Computed values

Formula & Case & Theory & Remark & Shortest F-Ti distance from the solute [Å] & Shortest F-W distance from the solute [Å] & Shortest F-N distance from the solute [Å] & Shortest F-Si distance from the solute [Å] & Bader charge of the F solute [e] & Voronoi volume of the F solute [Å³] \\
\hline
interstitial F at the coincidence interface of tetragonal WSi2(110) with Ti-terminated TiN(111) & most stable site, one solute atom per 0.71 nm², matched at 4:9 surface cells, rotated by 0.2°, TiN strained by 1.2% and 0.4% & r2SCAN & an idealized interface, with no sites tried inside the TiN & 2.01 & 2.08 & 2.52 & 2.54 & -0.82 & 10.0 \\